Formula	Case	Method	Remark	Result
surface reaction SiH4* → SiH3* + H* over Ir(211) in the presence of 1.6 adsorbed acac groups per nm²	1.82 nm² cell, acac: acetylacetonate	optB88-vdW//rev-vdW-DF2	the same calculation in rev-vdW-DF2 missed its lab check on clean surfaces' barriers; the layer has a lower arrangement that the search missed; counts from the reactant's rearranged layer; the search may have missed a lower arrangement of the layer; the saddle is mainly another motion than the bond's breaking; further bonds break past the saddle	energy of the transition state relative to the gas-phase reactant 0.14 eV
reaction Ru(CH2CHCHCH2)(PhEt)* → Ru(cyclo[C(CHCH3)CHCHCHCHCH])(CH2CHCHCH2)* + H* on Ru(0001) precovered with 7.5 CO per nm²	1.59 nm² cell, PhEt: ethylbenzene	RPBE//rev-vdW-DF2	-	energy of the transition state relative to the gas-phase reactant 3.82 eV; energy of the transition state less that on the clean surface, both relative to the gas 3.66 eV
surface reaction HCOOH* → HCOO* + H* over Mo(110) in the presence of 2.3 adsorbed acac groups per nm²	1.75 nm² cell, acac: acetylacetonate	optB88-vdW//rev-vdW-DF2	the same calculation in rev-vdW-DF2 missed its lab check on clean surfaces' barriers; the layer has a lower arrangement that the search missed; any barrier to entering the layer is left out	energy of the transition state relative to the gas-phase reactant -0.62 eV
reaction Rh(CH2CHCHCH2)(Cp)* → Rh(CH2CHCHCH2)* + (Cp)* on Rh(100)	-	rev-vdW-DF2	this method missed its lab check; it probably has a faster way to split	energy of the transition state relative to the gas-phase reactant -3.30 eV